At the HSE06 on r2SCAN geometries level, an O atom (bonded to 1 In and 2 Ga at 1.84 to 2.11 Å) (the higher in coupling of 2 such) in amorphous InGaZnO4 with a low mass density of 5.24 g cm⁻³ (pristine, quenched model 1) (remark: such values missed their lab check; a learned potential made the glass) shows a ¹⁷O quadrupolar coupling constant C_Q of 5.31 MHz.